diamond-cubic Ge (Fd-3m), Nb on Ge's site, net spin 1 μB at charge 0 and 2 μB at charge -1
functional: HSE
remark: such energies were too low in their lab check
vertical emission energy for radiative capture of an electron by the defect in charge state 0: 0.61 eV
vertical photoionization energy for electron emission from charge state -1: 0.67 eV
photon energy of vertical emission on hole capture at charge -1, if radiative: 0.12 eV
Franck-Condon photoionization energy for hole release from charge 0: 0.19 eV

monoclinic hafnium oxide (P2_1/c), C dopant on an O site (C_O), on the O site with 3 Hf neighbours at a mean 2.08 Å, net spin 0 μB at charge +4 and 1 μB at charge +3, in a metastable form at charge +3
functional: r²SCAN
remark: it has rearranged away from the named sites; such energies were too low in their lab check
vertical emission energy for radiative capture of an electron by the defect in charge state +4: 1.39 eV
vertical photoionization energy for electron emission from charge state +3: 3.88 eV

4H-SiC (P63mc), Cu on Si's site, on the hexagonal site of Si, net spin 1 μB at charge -2 and 0 μB at charge -3
functional: HISS
remark: such values missed their lab check
vertical emission energy for radiative capture of an electron by the defect in charge state -2: 0.31 eV
vertical photoionization energy for electron emission from charge state -3: 0.89 eV
photon energy of vertical emission on hole capture at charge -3, if radiative: 2.80 eV
Franck-Condon photoionization energy for hole release from charge -2: 3.37 eV

m-zirconia, Ge dopant on a Zr site (Ge_Zr), net spin 1 μB at charge -1 and 0 μB at charge -2
functional: r²SCAN
remark: one charge is never the lowest (negative U); such energies were too low in their lab check
vertical emission energy for radiative capture of an electron by the defect in charge state -1: 0.34 eV
vertical photoionization energy for electron emission from charge state -2: 2.37 eV

β-silicon nitride, antisite N on the Si sublattice (N_Si), net spin 0 μB at charge -1 and 1 μB at charge -2
functional: DD-r²SCAN
remark: such values missed their lab check
vertical emission energy for radiative capture of an electron by the defect in charge state -1: 2.43 eV
vertical photoionization energy for electron emission from charge state -2: 4.80 eV
photon energy of vertical emission on hole capture at charge -2, if radiative: 2.15 eV
Franck-Condon photoionization energy for hole release from charge -1: 4.52 eV

diamond cubic silicon (Fd-3m), interstitial Cd atom (Cd_i), net spin 1 μB at charge +1 and 0 μB at charge 0, in a metastable form at charge 0
functional: r²SCAN
remark: one charge is never the lowest (negative U); such energies were too low in their lab check
vertical emission energy for radiative capture of an electron by the defect in charge state +1: 0.19 eV
vertical photoionization energy for electron emission from charge state 0: 0.20 eV
photon energy of vertical emission on hole capture at charge 0, if radiative: 0.57 eV
Franck-Condon photoionization energy for hole release from charge +1: 0.59 eV

α-quartz SiO2 (P3221), Se on O's site, net spin 1 μB at charge +1 and 0 μB at charge 0
functional: HISS
remark: such values missed their lab check
vertical emission energy for radiative capture of an electron by the defect in charge state +1: 5.13 eV
vertical photoionization energy for electron emission from charge state 0: 7.26 eV
photon energy of vertical emission on hole capture at charge 0, if radiative: 1.71 eV
Franck-Condon photoionization energy for hole release from charge +1: 3.85 eV

alpha-Al2O3 (R-3c), vacancy of Al, net spin 3 μB at charge 0 and 2 μB at charge -1
functional: HISS
remark: the spin is unsure; such values missed their lab check
vertical emission energy for radiative capture of an electron by the defect in charge state 0: 5.88 eV
vertical photoionization energy for electron emission from charge state -1: 8.96 eV
photon energy of vertical emission on hole capture at charge -1, if radiative: 0.49 eV
Franck-Condon photoionization energy for hole release from charge 0: 3.57 eV

IGZO (P2/m), In-site vacancy (V_In), with its cations ordered, on the In site with 6 O neighbours at a mean 2.19 Å, net spin 1 μB at charge 0 and 2 μB at charge -1, in a metastable form at charge 0
functional: DD-r²SCAN
remark: may be a broken-symmetry spin state; one charge is never the lowest (negative U); such values missed their lab check
vertical emission energy for radiative capture of an electron by the defect in charge state 0: 1.39 eV
Franck-Condon photoionization energy for hole release from charge 0: 2.69 eV

alpha-gallium nitride, vacancy-Sc pair (V_Ga–Sc_Ga), net spin 2 μB at charge -1 and 1 μB at charge -2
functional: DD-r²SCAN
remark: such values missed their lab check
vertical emission energy for radiative capture of an electron by the defect in charge state -1: 0.94 eV
vertical photoionization energy for electron emission from charge state -2: 2.20 eV
photon energy of vertical emission on hole capture at charge -2, if radiative: 1.49 eV
Franck-Condon photoionization energy for hole release from charge -1: 2.76 eV